trimagnesium diarsenide (space group P4_2/nmc), neutral As vacancy defect (site 2 of 3), supercell size: 40 atoms
functional: AM05
remark: doubtful
net spin magnetisation per cell: 0.000 Bohr magnetons
maximum site-projected spin moment: 0.000 Bohr magnetons

FePI (space group Pmn2_1), neutral P vacancy defect, supercell size: 24 atoms
functional: LDA
remark: doubtful: the moment doesn't fit the electron count, so bands are partly filled on this k-mesh
net spin magnetisation per cell: 3.377 Bohr magnetons
maximum site-projected spin moment: 1.205 Bohr magnetons

K6MnO4 (space group P6_3mc), neutral Mn vacancy defect, supercell size: 44 atoms
functional: WC
net spin magnetisation per cell: 13 Bohr magnetons
maximum site-projected spin moment: 4.023 Bohr magnetons

Al4P3As (space group I-42m), Ge dopant on an As site, biaxial ε∥ = -0.5% on (001), doping level 1/4
functional: HSE06
remark: doubtful
net spin magnetisation per cell: 1 Bohr magnetons

Sc2MnSe4 (space group I4_1/amd), Sb dopant on a Mn site, 1 out of 4
functional: r2SCAN
remark: doubtful: the moment doesn't fit the electron count, so bands are partly filled on this k-mesh
net spin magnetisation per cell: 15.13 Bohr magnetons
maximum site-projected spin moment: 4.404 Bohr magnetons

O3-NaScO2, neutral Sc vacancy defect, supercell size: 28 atoms
functional: PBEsol
net spin magnetisation per cell: 3 Bohr magnetons
maximum site-projected spin moment: 0.216 Bohr magnetons

Pt4SSe7, Fe substituting for Pt (site 1 of 3) in a sheet, 1 in 8
functional: PBE
net spin magnetisation per cell: 2 Bohr magnetons
maximum site-projected spin moment: 1.845 Bohr magnetons

Li6VCl8 (space group Fm-3m), neutral Li vacancy, 30-atom cell
functional: r2SCAN
net spin magnetisation per cell: 4.999 Bohr magnetons
maximum site-projected spin moment: 2.286 Bohr magnetons

Zn3InAlO6 (space group R3m), Tl dopant on a Zn site (site 1 of 3), 1 out of 12
functional: PBEsol
remark: doubtful
net spin magnetisation per cell: 0.123 Bohr magnetons
maximum site-projected spin moment: 0.017 Bohr magnetons

Zr3SiO8 (space group Cmmm), neutral Zr vacancy defect (site 1 of 2), supercell size: 24 atoms
functional: PBE
remark: doubtful: the moment doesn't fit the electron count, so bands are partly filled on this k-mesh
net spin magnetisation per cell: 1.142 Bohr magnetons
maximum site-projected spin moment: 0.140 Bohr magnetons

GaAlO3 (space group R3c), neutral Al vacancy defect, supercell size: 40 atoms
functional: LDA
net spin magnetisation per cell: 3 Bohr magnetons
maximum site-projected spin moment: 0.241 Bohr magnetons

SiSe2 (space group Ibam), Cl substituting for Se, 4.17% Cl
functional: PBE+D3(BJ)
remark: doubtful: the cell may not be fully relaxed
net spin magnetisation per cell: 0.330 Bohr magnetons
maximum site-projected spin moment: 0.042 Bohr magnetons

rock-salt RbH (space group Fm-3m), neutral Rb vacancy, 32-atom cell
functional: r2SCAN
net spin magnetisation per cell: 0.998 Bohr magnetons
maximum site-projected spin moment: 0.045 Bohr magnetons

Sb2S3 (space group C2/m), neutral Sb vacancy (5-fold site), 30-atom cell
functional: PBE+D3
remark: doubtful
net spin magnetisation per cell: 0.001 Bohr magnetons
maximum site-projected spin moment: 0.000 Bohr magnetons

TiSnSe4 (space group P3m1), Cl dopant on a Se site (site 3 of 4), 1 out of 16
functional: PBE+D3(BJ)
remark: doubtful: the moment doesn't fit the electron count, so bands are partly filled on this k-mesh
net spin magnetisation per cell: 0.897 Bohr magnetons
maximum site-projected spin moment: 0.244 Bohr magnetons

MgBi2TiO6 (space group R3), neutral Bi vacancy defect (site 1 of 2), supercell size: 30 atoms
functional: LDA
remark: doubtful: the moment doesn't fit the electron count, so bands are partly filled on this k-mesh
net spin magnetisation per cell: 0.726 Bohr magnetons
maximum site-projected spin moment: 0.102 Bohr magnetons

In3GaSe4 (space group P3m1), P dopant on a Se site (site 3 of 4), 1 out of 16
functional: PBE+D3(BJ)
remark: doubtful: the moment doesn't fit the electron count, so bands are partly filled on this k-mesh
net spin magnetisation per cell: 0.556 Bohr magnetons
maximum site-projected spin moment: 0.053 Bohr magnetons

Mg2TiGeO6 (space group R3), neutral Mg on the Ti site, supercell size: 40 atoms
functional: PBE
net spin magnetisation per cell: 2 Bohr magnetons
maximum site-projected spin moment: 0.185 Bohr magnetons

Ge3N4 (space group I-43d), Al substituting for Ge, 1 in 12
functional: PBE
net spin magnetisation per cell: 1 Bohr magnetons
maximum site-projected spin moment: 0.033 Bohr magnetons

BiSbFe2O6 (space group R3), Pb dopant on a Fe site (6-fold site), 1 out of 8
functional: PBE
net spin magnetisation per cell: 4.004 Bohr magnetons
maximum site-projected spin moment: 3.758 Bohr magnetons

LiNbO3-type TiFeO3, Ge dopant on a Fe site, 1 out of 8
functional: PBE
net spin magnetisation per cell: 4.006 Bohr magnetons
maximum site-projected spin moment: 3.333 Bohr magnetons

alpha-rubidium tetrafluoroaluminate (space group P4/mbm), Cd dopant on an Al site, 1 out of 4
functional: PBE
net spin magnetisation per cell: 1 Bohr magnetons
maximum site-projected spin moment: 0.197 Bohr magnetons

Sn3PtSe8 (space group P-3m1), neutral Se vacancy defect (site 2 of 4), supercell size: 36 atoms
functional: rev-vdW-DF2
remark: doubtful
net spin magnetisation per cell: 0.289 Bohr magnetons
maximum site-projected spin moment: 0.024 Bohr magnetons

SrPbGeO4 (space group P2_12_12_1), N dopant on an O site (site 1 of 4), 1 out of 16
functional: PBE
net spin magnetisation per cell: 1 Bohr magnetons